SnSTe [No. 109], Se_Te, 1 of 8 replaced; AM05; density of electronic states g(E) within roughly 0.4 eV on either side of the Fermi level: 0.342 states/eV per atom
chromium tin oxide (CrSnO2) [No. 194]; GGA-PBEsol (remark: doubtful); density of electronic states g(E) within roughly 0.4 eV on either side of the Fermi level: 0.212 states/eV per atom
HfIrCu4 [F-43m]; LDA; density of electronic states g(E) within roughly 0.4 eV on either side of the Fermi level: 0.609 states/eV per atom
SrCaPt8B2 [P6/mmm], C substituting for B, 25% C; r²SCAN; density of electronic states g(E) within roughly 0.4 eV on either side of the Fermi level: 0.456 states/eV per atom
MnIr3 intermetallic [No. 221]; GGA-PBEsol; density of electronic states g(E) within roughly 0.4 eV on either side of the Fermi level: 0.957 states/eV per atom; spin polarization near EF: 35.34 %; maximum local spin moment: 2.345 Bohr magnetons
vanadium gallium carbide (V2GaC) [No. 194], Hg_Ga, 1 of 8 replaced; GGA-PBEsol; density of electronic states g(E) within roughly 0.4 eV on either side of the Fermi level: 0.575 states/eV per atom
titanium tantalum nitride (Ti5Ta3N4) [No. 99], Cl_N (site 4 of 4), 1 of 16 replaced; r²SCAN; density of electronic states g(E) within roughly 0.4 eV on either side of the Fermi level: 0.668 states/eV per atom
copper iridium bromide (Cu2IrBr6) [No. 148]; r2SCAN+D3(BJ); density of electronic states g(E) within roughly 0.4 eV on either side of the Fermi level: 0.644 states/eV per atom; spin polarization near EF: -64.22 %; maximum local spin moment: 0.285 Bohr magnetons